First-principles data

low-density a-InGaZnO4 (ρ = 4.75 g/cm³), In atom (neighbours O at 2.10, 2.10, 2.10, 2.21 and 2.35 Å; H at 2.28 Å; nearest metal Ga at 2.96 Å; 2.28 Å from the defect) at an O vacancy holding two H (charge +1; as two H on metals; the missing O was bonded to 2 In and 1 Ga; nearest metals Ga at 1.7 Å, In at 2.0 Å, In at 2.4 Å, Ga at 3.3 Å and Zn at 3.9 Å)
functional: LAK on r2SCAN geometries
remark: a learned potential made the glass; the structure isn't a minimum in HSE06; the isotropic part lacks core polarization; this form is never the stable one in HSE06
isotropic ¹¹⁵In hyperfine coupling: -145 MHz
principal ¹¹⁵In hyperfine value (smallest in size): -136 MHz
principal ¹¹⁵In hyperfine value (middle in size): -147 MHz
principal ¹¹⁵In hyperfine value (largest in size): -151 MHz